{"compound": "homogeneous gas-phase protolytic reaction between YCl₃ and N₂H₄ producing Y(NH₂NH)Cl₂ and HCl", "method": "ωB97X-D3(BJ)", "new Y–N bond length in the first product [Å]": 2.12, "MBO of the newly formed Y–N bond in product 1": 1.16, "net atomic charge of Y in the first product by Hirshfeld partitioning [e]": 0.80, "new H–Cl bond length in the second product [Å]": 1.28, "Mayer's bond order for the new hydrogen-chlorine bond in the second-listed product": 0.99}